Q: What does r²SCAN+rVV10 give for a single hafnium atom on the (100) face of silver?
A: The shortest distance to an Ag atom at the transition state of the lowest-barrier hop is 2.58 angstrom, the adatom z coordinate at the saddle point of the easiest hop, with the clean surface's topmost atom at z = 0 is 1.78 angstrom, the Bader partial charge at the lowest-barrier hop's transition state is 0.96 e and the absolute value of the Hirshfeld-projected spin moment on the adatom, easiest-hop TS is 1.07 Bohr magnetons.